crystal; space group; system; theory; remark; result
MgPb2Zn2Se5; I-4m2; -; GGA-PBEsol; -; minimum optical phonon frequency ω_min at the Γ point (imaginary modes negative) -33.29 cm⁻¹
LaMnCo2; R-3m; -; GGA-PBEsol; -; "isotropic aggregate V_P 4.376 km s⁻¹; transverse sound velocity v_t of the polycrystalline aggregate 2.178 km s⁻¹; θ_D from elastic constants 282.9 K"
B5P3AsSb; R3m; -; HSE; -; electron effective mass 0.31 m_e
BaFe2PAs; I4mm; -; PET-OMat-S (machine-learned potential); -; "C44 40.23 GPa; Poisson's ratio (Hill) 0.257; isotropic aggregate V_P 4.720 km s⁻¹; transverse sound velocity v_t of the polycrystalline aggregate 2.700 km s⁻¹; θ_D from elastic constants 333.7 K"
InGa3AlN5; R3m; under biaxial strain of -0.8% in the (0001) plane; PET-OMat-S (machine-learned potential); -; "energy difference ΔE with respect to the unstrained lattice 1.811 meV atom⁻¹; mean in-plane normal stress in the tension-positive convention -2.973 GPa"
Al5P2As2Sb; Imm2; pressure: 2 GPa; r²SCAN; -; "minimum optical phonon frequency ω_min at the Γ point (imaginary modes negative) 63.78 cm⁻¹; lattice thermal conductivity (κ_xx + κ_yy + κ_zz)/3 at 300 K 33.92 W m-1 K-1; average lattice thermal conductivity of the isotopically pure crystal at 300 K 34.22 W m-1 K-1"
BiSbNb2O8; P-1; -; SevenNet-l3i5+D3(BJ) (machine-learned potential); -; bulk modulus K 69 GPa
Y2CoRh2Ge; C2/m; -; BEEF-vdW; -; mean atomic volume 17.5 Å³/atom
Rh2NiInB; P4/mmm; -; GGA-PBEsol; -; minimum optical phonon frequency ω_min at the Γ point (imaginary modes negative) 109.6 cm⁻¹
Ga3PSb2; P3m1; pressure: 0.5 GPa; r²SCAN; -; "cell length a 4.171 Å; length of lattice vector c 10.23 Å; density 5.210 g cm⁻³; average distance from each atom to its closest neighbor 2.498 Å; shortest Ga–neighbor distance in the first coordination shell 2.356 Å; maximum first-shell bond length around gallium 2.650 Å"
Sc5GaN6; P2/m; -; r²SCAN; without LO-TO splitting; maximum zone-center phonon frequency (no LO-TO splitting) 677 cm⁻¹
HfTiC2; Pmmn; -; HSE; -; "N(E) within ~0.2 eV of E_F 0.088 states/eV per atom; G_Hill 198.5 GPa; aggregate Young's modulus Y (VRH) 473.4 GPa; Poisson's ratio (Hill) 0.192; isotropic aggregate V_P 7.521 km s⁻¹; transverse sound velocity v_t of the polycrystalline aggregate 4.641 km s⁻¹"